HSE06-D3(BJ) on r²SCAN+rVV10 geometries gives free-standing monolayer h-BN with a six-atom hole (one ring) whose 6 rim atoms each carry one H (in a periodic sheet of 72 atoms) a computed gap between the filled and empty levels at Γ of 5.62 eV.